Relaxed structures from a DFT study of the gas-phase protolysis SiHI2OCH3 + CH3OH → SiI2(OCH3)2 + H2

They can include metastable forms and fragments. Learned potentials proposed many of the starting structures.

A free molecule (2 C, 6 H, 2 I, 2 O and 1 Si atoms, singlet), relaxed in ωB97X-D3(BJ):
13
pbc="F F F"
C -0.212 1.314 -2.303
H 0.859 1.54 -2.431
H -0.805 2.183 -2.623
H -0.477 0.445 -2.928
O -0.515 1.064 -0.936
Si 0.124 -0.128 -0.059
I 2.532 0.075 0.032
I -0.383 -2.278 -1.042
O -0.512 -0.013 1.418
C -0.207 -0.884 2.5
H -0.474 -1.925 2.252
H -0.795 -0.558 3.369
H 0.866 -0.836 2.75
